{"formula": "gaseous CoI3⁻", "case": "quartet, anion of: cobalt triiodide", "xc": "ωB97X-D3(BJ)", "central atom–ligand distance d(Co–I) [Å]": 2.531, "iodine–cobalt–iodine angle [deg]": 120}
{"formula": "protonolysis reaction CoCl₂(g) + HI(g) → CoClI(g) + HCl(g)", "xc": "ωB97X-D3(BJ)", "length of the newly formed Co–I bond in the first product [Å]": 2.40, "first-product Mayer bond order for the newly created Co–I bond": 1.27, "Hirshfeld charge of Co in the first product [e]": 0.38, "new H–Cl bond length in the second product [Å]": 1.28, "Mayer bond index for the H-Cl bond formed in the second product": 0.99}